r2SCAN+rVV10 predicts that the reaction BuSH → SBu* + H* (by S-H scission, opening one of the surface's Si-O bonds; BuSH = butanethiol) on a-SiO2 surface terminated by 4.1 Si-CH3 nm⁻² (1.45 nm² cell) (remark: may include the release of crowding strain; one patch of a glass that a learned potential made; the slab may have a lower form) has a H–O bond length of the newly formed bond in the product of 0.97 Å and a S–Si bond length of the newly formed bond in the product of 2.11 Å.

r2SCAN+rVV10 predicts that the reaction RuO3(OH)* + H2 → RuHO2(OH)2* on amorphous HfO2 with 6.7 OH per nm², carrying the product of O-H* + RuO4 → O-RuO3(OH)* (1.19 nm² cell) (remark: one patch of a glass that a learned potential made; other bonds change too) has a H–O bond length of the newly formed bond in the product of 0.97 Å and a Ru–H bond length of the newly formed bond in the product of 1.59 Å.